| Formula | Symmetry | Theory | Remark | E_f [eV atom⁻¹] |
|---|---|---|---|---|
| Mg2Cd3Se5 | Cm | PET-OMat-S (machine-learned potential) | - | -0.87 |
| TaNbFe | Imma | PET-OMat-S (machine-learned potential) | - | 0.01 |
| BaMgAsH | P3m1 | PET-OMat-S (machine-learned potential) | - | -0.81 |
| ZrTa2C2 | Immm | PET-MAD-S 1.6 (machine-learned potential) | - | -0.81 |
| Hf2PdCu3 | P4mm | LDA | doubtful: it includes the strain energy of another functional's geometry | -0.34 |
| CdInPSe | R3m | PBEsol | - | -0.37 |
| MgZr2Rh3 | P4/mmm | PBEsol | - | -0.75 |
| Cd3GeN | Pm-3m | r²SCAN+SOC | - | 0.50 |
| Ti2MoAl5 | Pmmm | SCAN | - | -0.38 |
| YPt2Li | I4/mmm | LDA | - | -0.90 |
| TaNb5AsBi5 | Imm2 | rev-vdW-DF2 | doubtful: it includes the strain energy of another functional's geometry | 0.31 |
| RbAgCaH4 | I4mm | BLYP | - | -0.16 |